Computed values

DFT-r2SCAN run on intermetallic Sr₂IrPtGa₄ [Amm2, #38], -1.5% biaxial strain in the (001) plane finished: mean density of states in a window of roughly ±0.2 eV centred on EF = 0.432 states/eV per atom, E(ε) − E(0) = 5.446 meV/atom, mean in-plane normal stress in the tension-positive convention = -2.502 GPa
DFT-PBEsol run on Hf3NbO8 [Cmmm], +1.5% uniaxial strain along [010] finished: mean density of states in a window of roughly ±0.4 eV centred on EF = 0.410 states/eV per atom, E(ε) − E(0) = 3.347 meV/atom, uniaxial tensile stress (negative in compression) = 6.648 GPa